Calculated properties

Within BEEF-vdW, Ge2 Nb5 Ti1 (Amm2) (remark: doubtful: it includes the strain energy of another functional's geometry) is found to have a ΔH_mix relative to Ti3Ge (Cmcm) and Nb3Ge (Cmcm) of 23.58 meV/atom.